First-principles data

When CaB2S4 (I4/m) is calculated with r2SCAN (remark: doubtful), the effective mass of electrons is 1.69 m₀. We ran HLE17 on ZnTe (P6_422) and found that its effective mass of electrons is 0.09 m₀. Experiment gives ZnTe (cubic (Td), F-43m) an electron mass of 0.12 m_e (single crystal).